First-principles data

When the reaction AlH2(Me-amd)* → AlH2* + Me-amd* on Al-terminated Ni2Al3(10-11) (Me-amd: N,N'-dimethylacetamidinate) is calculated with RPBE//rev-vdW-DF2 (remark: the barrier may be far too high, as the path may not begin at the reactant's lowest pose; no saddle, as the path falls straight to the products), the barrier along the proposed path, relative to the adsorbed reactant is 0.09 eV and the energy of the highest point on the proposed path relative to the gas-phase reactant is -1.14 eV.
We ran LC-ωPBE-D3(BJ)/SMD//B3LYP-D4 on the aqueous cleavage of the Si-N bond of Si(OH)3-NHSi(NH2)3 (a cluster model of silicon nitride) by F⁻ (3 further explicit waters, etchant at 1 mol/L, an alternative to the lowest path found, associative path) (remark: this method missed its lab check; ωB97M-V's Si-N barriers are far below those from measured etch rates) and found that its Δ‡G at 25 °C (greatest increase from the reactants or any preceding local minimum) is 74.9 kJ mol⁻¹.
When Tc on Ti's site in rutile TiO2 (P42/mnm) (net spin 3 μB at charge -2 and 4 μB at charge -3) is calculated with DD-r²SCAN (remark: depends on the cell's size), the mass-weighted structural difference ΔQ = (Σ mi ΔR_i²)^½ between charge states -2 and -3 is 1.85 amu^½ Å and the maximum atomic displacement between charge states -2 and -3 is 0.09 Å.
When a Ga atom (bonded to 4 O; 3.99 Å from the defect) at an O vacancy holding one H (charge +1; as H on metal; the missing O was bonded to 3 In and 1 Ga; nearest metals Ga at 1.9 Å, In at 2.3 Å, In at 2.6 Å, In at 2.7 Å and Ga at 3.6 Å) in amorphous InGaO_x (In/Ga = 1/1) is calculated with LAK on r²SCAN geometries (remark: such values missed their lab check; a learned potential made the glass; the sign means little, as η is near 1), the NQCC C_Q for Ga-71 is 15.0 MHz.
When Os_Si in 4H-SiC (4H polytype, charge +1, spin 1/2, on the quasi-cubic site of Si, about Cs symmetry, nucleus: Os with 4 C at 1.95 to 1.98 Å, part of the defect and with the most spin) is calculated with r²SCAN on HSE06 geometries, the ∫(ρ↑ − ρ↓) dV over the atom's Voronoi cell is 0.609 electrons.
We ran rev-vdW-DF2//r²SCAN+rVV10 on the ligand transfer O* + GeF4 → O-GeF3* + F*, which hands F to a top Mg atom (originally bonded to 5 O) on clean MgO(100) (in-plane supercell area: 1.41 nm2) (remark: not checked against measurements; a lower path may exist; the saddle may be that of another motion) and found that its Ea from the adsorbed state is 1.99 eV, its TS energy relative to separated reactants is -0.02 eV and its activation energy of the reverse reaction is 0.03 eV.
We ran HSE06 hybrid DFT on Ta_Hf–Ba_Hf in baddeleyite-type HfO2 (charge -2, spin 1/2, about C1 symmetry, nucleus: O with 1 Hf at 1.99 Å, 1 Ta at 1.99 Å and 1 Ba at 2.55 Å, 1.99 Å from the atom with the most spin) and found that its local p-channel spin population (PAW-sphere projection) is 0.003 electrons.
When Ni(iPr-amd)2 adsorbed on Ni/Si-terminated NiSi(111) precovered with 3.9 Cl per nm² (1.54 nm² cell, iPr-amd: N,N'-diisopropylacetamidinate) is calculated with optB88-vdW//rev-vdW-DF2 (remark: the same calculation in rev-vdW-DF2 missed its lab check on clean surfaces; the surface itself rearranges; the layer rearranges into a higher form than its reference, and a lower one may exist; an adsorbed state may be short-lived; the search may have missed a lower arrangement of the layer; it binds differently on the clean surface), the E_ads − E_ads(clean surface), positive if weaker is 1.17 eV.
We ran HSE06 hybrid DFT on polar o-Hf0.5Zr0.5O2 with 6.25% of the cations replaced by Li and 4.69% of the O sites left vacant as compensation (zero external stress, one Hf15Zr15Li2O61 SQS supercell, one domain, index 1 for the long axis and 3 for the polar axis, pointing along P relative to fluorite) (remark: not checked against measurements; the polar phase is strongly distorted; functionals disagree widely) and found that its piezoelectric strain coefficient d33 is 0.4 pm/V and its d33,f (clamped film, along c) is -0.04 pm/V.
When the gas-phase ligand exchange SiHCl(CH3)2 + SiH4 → SiH2ClCH3 + SiH3CH3 is calculated with transition-state theory with Eckart tunneling on PBE0-D3(BJ)//ωB97X-D3(BJ) (remark: not checked against measurements), the log₁₀ of the rate coefficient in cm³ molecule⁻¹ s⁻¹ at 100 °C in the high-pressure limit is -50.2, the log₁₀ of the rate coefficient in cm³ molecule⁻¹ s⁻¹ at 200 °C in the high-pressure limit is -42.6, the log₁₀ of the rate coefficient in cm³ molecule⁻¹ s⁻¹ at 300 °C in the high-pressure limit is -37.6 and the log₁₀ of the rate coefficient in cm³ molecule⁻¹ s⁻¹ at 400 °C in the high-pressure limit is -34.0.
When an O atom (bonded to 3 Ga; 3.57 Å from the defect) at interstitial H (charge -1; as a hydroxyl; nearest metals Ga at 2.4 Å, Ga at 2.5 Å, Ga at 2.8 Å, Ga at 3.0 Å and Ga at 3.0 Å) in am-Ga2O3 is calculated with HSE06 on r²SCAN geometries (remark: such values missed their lab check; a learned potential made the glass; metals trap two of the electrons; includes a lasting rearrangement of the glass; the sign means little, as η is near 1), the ¹⁷O C_Q is 4.87 MHz.
We ran LAK on r²SCAN geometries on an O atom (bonded to 4 In; 3.30 Å from the defect) at an O vacancy holding one H (charge -1; as H on metal; the missing O was bonded to 4 In; nearest metals In at 1.9 Å, In at 1.9 Å, In at 2.2 Å, In at 2.7 Å and In at 3.9 Å) in amorphous In-Ga-Zn-O (In:Ga:Zn = 4:1:1) (remark: such values missed their lab check; a learned potential made the glass; it may ionize in a larger cell; metals trap two of the electrons, and in HSE06 such forms are almost never as stable as charge +1) and found that its ¹⁷O C_Q is 2.00 MHz.
When O_C–Mg_C in diamond (C) (spin-1/2 center with charge -1, near-Cs symmetry) is calculated with r²SCAN on HSE06 geometries, the summed spin population Σρ(C) is 0.91 electrons, the summed spin population Σρ(Mg) is 0.01 electrons and the summed spin population Σρ(O) is 0.09 electrons.
When carbon substituting for oxygen near the interface of amorphous Al2O3 on amorphous In3GaZn2O8 (0.3 Å into the a-Al2O3 from interface 1) is calculated with HISS (remark: one site in one model; one charge is only metastable; includes a wider rearrangement of the stack; an unsure charge correction; the same calculation in HSE06 missed its lab check), the E(+6/+4) − EV, with EV of amorphous In3GaZn2O8 is 3.24 eV.
We ran r2SCAN meta-GGA on an In atom (bonded to 4 O; 3.96 Å from the defect) at an O vacancy (charge +2; the missing O was bonded to 1 In, 1 Ga and 1 Zn; nearest metals Zn at 1.8 Å, In at 2.3 Å, Ga at 2.5 Å, Ga at 3.5 Å and In at 4.0 Å) in low-density a-InGaZnO4 model with ρ = 5.24 g·cm⁻³ (remark: not checked against measurements; a learned potential made the glass; includes a lasting rearrangement of the glass; without the cell's charged background, about 0.2 eV higher per unit of positive charge; with the core hole its sign may differ) and found that its initial-state chemical shift of the In 1s binding energy from its mean in the defect-free film is 0.51 eV and its initial-state In 1s core-level binding energy shift relative to the same atom in the defect-free structure is 0.17 eV.
When the reaction Ti-O + HCl → Ti-Cl + H-O of one molecule with one Ti-O bond in amorphous SrTiO3 (at one 1.83 Å bond picked as typical, with the attacked Ti bonded to 5 O, and the leaving O to 2 Ti and 2 Sr at angles of 90°, 94° and 129° to the bond) is calculated with PBE0-D3(BJ) on r²SCAN+rVV10 geometries (remark: a learned potential made the glass), the calculated supercell bandgap at the Γ point prior to insertion of the molecule is 5.65 eV.
When GaSb (F-43m, no. 216) (uniaxial deformation normal to the (111) planes, Poisson effect suppressed) is calculated with r2SCAN meta-GGA, the in-plane normal stress component parallel to [1-10] at the stress maximum (positive if tensile) is 1.53 GPa, the in-plane normal stress σ ⊥ [1-10] at σ_max (+ for tension) is 1.53 GPa, the min. Ga-Sb distance at max. stress (neighbors defined at zero strain) is 2.71 Å and the longest Ga-Sb distance at maximum stress among pairs that are neighbours in the undeformed lattice is 3.04 Å.
When an H atom (neighbours Ga at 1.62 Å (which has 4 O), Ga at 1.93 Å (5 O); nearest O at 2.44 and 2.59 Å) at an O vacancy holding one H (charge 0; as H on metal; the missing O was bonded to 3 Ga; nearest metals Ga at 1.6 Å, Ga at 2.2 Å, Ga at 2.6 Å, Ga at 2.8 Å and Ga at 3.1 Å) in amorphous In-Ga oxide (In:Ga = 1:2) is calculated with r2SCAN meta-GGA (remark: a learned potential made the glass; this form is never the stable one in HSE06), the s-orbital spin population in the atom's PAW sphere is 0.007 electrons.
We ran HSE06 hybrid DFT on Pca2₁ ZrO2 with 3.12% Al on cation sites and 1.56% H on anion sites (relaxed lattice parameters and positions (zero stress), one Zr31AlO63H SQS, no configurational averaging) (remark: not checked against measurements) and found that its calculated band-gap energy (counting any defect levels) is 5.37 eV.
When the gas-phase ligand exchange Mo((CH3)3CN)2(N(CH3)2)2 + SiH(CH3)3 → MoH((CH3)3CN)2(N(CH3)2) + Si(CH3)3(N(CH3)2) is calculated with PW6B95-D3(BJ)//ωB97X-D3(BJ) (remark: not checked against measurements), the enthalpy of reaction at 298 K is 2.5 kJ mol⁻¹.
When BAs (F-43m) with C on 1.56% of the As sites (5.7×10²⁰ cm⁻³) (periodic array of neutral dopants, at the undoped r2SCAN lattice, no spin-orbit coupling) is calculated with r2SCAN meta-GGA (remark: not checked against measurements), the shift of the valence band maximum on doping, referenced to the host atomic cores is 0.042 eV, the VBM spectral weight is 98 %, the percentage contribution of carbon to the valence band maximum (VBM) is 1.1 %, the EC(doped) − EC(undoped) with the host cores aligned is 0.036 eV, the unfolded weight at the conduction band edge Ec is 99 % and the C contribution to the conduction band minimum is 0.1 %.
When vacancy-mediated migration of Cd in HfN (Fm-3m, no. 225) (N-site species + V_N pair, chemical-potential range cut off by elemental precipitation or spontaneous vacancies, stability against other compounds not imposed) is calculated with RPBE on r²SCAN geometries (remark: the same calculation in r2SCAN missed its lab check; diffusion in real samples may be far faster), the diffusion activation energy at the equilibrium vacancy concentration under Hf-rich conditions is 2.65 eV and the diffusion activation energy at the equilibrium vacancy concentration under N-rich conditions is 3.42 eV.
When vacancy-mediated migration of Bi in AlRu (Pm-3m, no. 221) (Ru-site species + V_Ru pair, chemical-potential range cut off by elemental precipitation or spontaneous vacancies, stability against other compounds not imposed) is calculated with r2SCAN meta-GGA (remark: this method missed its lab check; may not be converged with the cell's size; an upper bound; diffusion in real samples may be far faster), the diffusion activation energy at the equilibrium vacancy concentration under Ru-rich conditions is 3.92 eV and the diffusion activation energy at the equilibrium vacancy concentration under Al-rich conditions is 2.49 eV.
We ran r²SCAN+rVV10 on a shorted capacitor of polar (Pca21) HfO2 (001) between Ti-ended TiN(111) electrodes (8 cation planes thick, rock-salt TiN strained to fit the film, abrupt single-domain model, polarization counted from cubic fluorite, with 1 O removed for each outermost cation at its top interface, polarized toward the top interface, planes counted from the interface that the polarization points away from) (remark: not checked against measurements) and found that its mean Bader charge per cation in cation plane 1 is 2.15 e, its mean Bader charge per cation in cation plane 2 is 2.65 e, its mean Bader charge per cation in cation plane 3 is 2.66 e, its mean Bader charge per cation in cation plane 4 is 2.66 e, its mean Bader charge per cation in cation plane 5 is 2.66 e and its mean Bader charge per cation in cation plane 6 is 2.65 e.